Simulation summary

With DFT (r2SCAN), we obtain for CsRu(PO4)2 [P-3, No. 147] a theoretical least direct gap of 1.04 eV.
With r2SCAN+U, we obtain for LiYVO4 [P-42_1m, No. 113] a largest atomic moment of 0.71 μB, a magnetisation of 0.00 T and a lead of parallel spins over the best other order of -54 meV per magnetic atom.
Calculations on SrCaCu4S4 [P-3m1, No. 164] with DFT (r2SCAN) yield an electronic permittivity of 7.46.
Calculations on KLiSe [P4/nmm, No. 129] with DFT (r2SCAN) yield a net magnetic moment of 0.00 μB/atom.
With DFT (PBEsol), we obtain for Ca2Cu3O6 [C2/m] a formation energy of -1.51 eV/atom.
With r2SCAN+D3, we obtain for titanium nitride fluoride [Pmmn, No. 59] an exfoliation energy of 28.7 meV/Å².
Calculations on Zn2AuGaO4 [P3m1, No. 156] with DFT (r2SCAN) yield a density of 7.77 g/cm³, a cohesive energy of 3.87 eV/atom and a states at Fermi level of 0.126 per eV per atom.
Calculations on CsAuS [Cmcm, No. 63] (no spin) with DFT (r2SCAN) yield a formation energy of -0.91 eV/atom.
Calculations on VOF2 [P4mm] with r2SCAN+rVV10 yield a net magnetic moment of 0.00 μB/atom.
Calculations on CoNi4Sn [F-43m] with DFT (r2SCAN) yield a net magnetic moment of 0.56 μB/atom.
With PBE against the same mixture, we obtain for scheelite-type NaIO4 [I41/a] (compare: mixture) an energy in PBE above the mixture of its competing phases of 129 meV per atom.
With DFT (PBE), we obtain for manganese(II) chloride [R-3m, No. 166] a net magnetic moment of 0.00 μB/atom.
Calculations on calcium hexafluorotitanate [Fm-3m, No. 225] with r2SCAN+U yield a net magnetic moment of 0.00 μB/atom.
Calculations on magnesium silicon arsenide [Pmc2_1, No. 26] with DFT (r2SCAN) yield a volume of 23.5 Å³/atom.
Calculations on HfS2 [P-3m1] with DFT (r2SCAN) yield a formation energy of -1.80 eV/atom.
With DFT (r2SCAN), we obtain for IrAsTe [Pca2_1, No. 29] a density of 10.96 g/cm³, an energy above competing phases of -51 meV/atom and a cohesive energy of 4.59 eV/atom. In the lab, IrAsTe (pyrite-type derivative) shows a density of 11.19 g/cm³ (298 K, X-ray density).
Calculations on Co3Fe6Ge3O16 [Cm, No. 8] with r2SCAN+U yield a volume of 10.6 Å³/atom.
Calculations on Rh6IrB3 [Cmc2_1, No. 36] with DFT (r2SCAN) yield a formation energy of -0.24 eV/atom.
Calculations on PbHgF6 [P2_1/m, No. 11] with DFT (PBEsol) yield a volume of 13.2 Å³/atom.
Calculations on Hg7O6Cl2 [P-1, No. 2] with r2SCAN+D4 yield a density of 9.19 g/cm³.
Calculations on LiNi2P2 [I4/mmm] with DFT (r2SCAN) yield a net magnetic moment of 0.00 μB/atom.
Calculations on cobalt dioxide [I4/m, No. 87] with r2SCAN+rVV10 yield a density of 4.91 g/cm³, an energy above competing phases of 57 meV/atom and a cohesive energy of 4.69 eV/atom.
Calculations on Fe6NiRh [P4/mmm, No. 123] with DFT (r2SCAN) yield an energy above competing phases of 18 meV/atom, a cohesive energy of 4.86 eV/atom and a states at Fermi level of 0.65 per eV per atom.
With PBEsol+DMFT at 600 K with a fixed double counting, we obtain for RbCaFe4As4 [P4/mmm, No. 123] (double counting: fixed, kelvin: 600) a magnetic ions' share of the states at the poorer edge of the gap by DMFT, taken as 0 if there is no gap or a wide band sets it of 0.0 %.